| compound | space group | theory | atomic volume [Å^3/atom] |
|---|---|---|---|
| LaVP2 | C2/c | r²SCAN+rVV10 | 20.6 |
| AuGeN | P6_3cm | r²SCAN | 16.8 |
| Pt3GeSe5 | P2_1/m | r²SCAN+rVV10 | 20.6 |
| Zn3GaN3 | R3m | r²SCAN | 11.6 |
| YPSe3 | P-1 | r²SCAN+rVV10 | 24.6 |
| Cu4FeTiO6 | Cm | r²SCAN+U | 11.7 |
| Ni2CuSi2 | P2_1/m | r²SCAN | 12.0 |
| ordered NiHf0.5Zr0.5S3 | P3m1 | r²SCAN+rVV10 | 18.6 |